PET-OMAD-S (machine-learned potential) predicts that Hf₂CuAgGe₄ (space group No. 115) has an energy of mixing from HfCuGe2 and HfAgGe2 in the P4/nmm structure of 15.80 meV/atom.

GAM gives Hf₄Cu₃AgGe₈ (space group No. 121) (remark: doubtful: it includes the strain energy of another functional's geometry) an energy of mixing from HfCuGe2 and HfAgGe2 in the P4/nmm structure of 17.57 meV/atom.